CO loss from cyclo[C(CC)CHCHC(CO)CHCH]* on Ru(10-11) to give cyclo[C(CC)CHCHCCHCH]* and CO*; harmonic transition-state theory on optB88-vdW//rev-vdW-DF2 (remark: the same calculation in rev-vdW-DF2 missed its lab check on barriers); lg(k_fwd/s⁻¹) at 200 °C 5.8; lg(k_fwd/s⁻¹) at 300 °C 7.4; lg(k_fwd/s⁻¹) at 400 °C 8.5; lg(k_rev/s⁻¹) at 300 °C, site-normalised, unit coverages 5.5
the reaction MoBr4* → MoBr3* + Br* on Mo(110) precovered with 5.3 I per nm², 1.12 nm² cell; harmonic transition-state theory on r2SCAN+rVV10//rev-vdW-DF2 (remark: the same calculation in rev-vdW-DF2 missed its lab check on clean surfaces' barriers; the layer rearranges into a higher form than its reference, and a lower one may exist; the barrier may be too high, as the path starts above the reactants' lowest state; the barrier may be too low, as DFT didn't follow the whole path); lg(k_fwd/s⁻¹) at 200 °C -3.7; lg(k_fwd/s⁻¹) at 300 °C -0.8; lg(k_fwd/s⁻¹) at 400 °C 1.2; lg(k_rev/s⁻¹) at 300 °C, site-normalised, unit coverages -6.8